Computed values

crystal  symmetry  experiment  method  K$_0$ [GPa]
Y$_2$InCu  P4/mmm  -  SevenNet-l3i5 (machine-learned potential)  65
Cd2HgSeTe2  P3m1  -  PBE+D3  42
Co$_2$FeAl  P4/mmm  -  MACE-MPA-0 (machine-learned potential)  184
Sn2SiGeO8  Immm  -  PBE  188
InMo$_3$  Fm$\bar{3}$m  -  PET-MAD-S 1.6 (machine-learned potential)  205
PdNiGe$_2$  Pmn2$_1$  -  SevenNet-0 (machine-learned potential)  118
BaSrTiZrO6  Pmmm  -  MACE-MPA-0 (machine-learned potential)  157
NaH3SeO5  Cc  -  r2SCAN  27
Ta$_3$MoGe$_4$Si$_4$  I4mm  -  MACE-MPA-0 (machine-learned potential)  160
Ba$_2$TiNbO$_6$  Fm$\bar{3}$m  -  MACE-MPA-0 (machine-learned potential)  156
Li$_6$CdBr$_8$  Fm$\bar{3}$m  -  PBEsol  25
Cd$_3$ZnSe$_2$Te$_2$  Cm  -  PET-OMat-S (machine-learned potential)  41
Co3NiPd4  R-3m  -  EAM (force field)  182
Al4AsP3  P-43m  -  PET-MAD-S 1.6+D3(BJ) (machine-learned potential)  79
SiGe$_7$  P$\bar{4}$3m  -  PBE  55
InGaNSb  R3m  -  MACE-MPA-0 (machine-learned potential)  55
zinc metasilicate  C2/m  ZnSiO3 (ilmenite): bulk modulus = 216 GPa (K' assumed 4, static compression XRD)  PBE  109
SnPbGe2Se2S2  P1  -  SevenNet-0 (machine-learned potential)  24
AlIn$_5$As$_6$  Cm  -  PBEsol  57
Sn$_2$SiGe$_3$  P3m1  -  PET-MAD-S 1.6 (machine-learned potential)  56
Mo$_4$S$_2$Se$_5$Te  P3m1  -  GFN1-xTB (tight binding)  49
Si$_5$C$_3$Ge$_2$  C2  -  PET-MAD-S 1.6 (machine-learned potential)  140
KNa$_2$Cl$_3$  Immm  -  WC  22
InGaS$_3$  Cc  -  PBEsol  26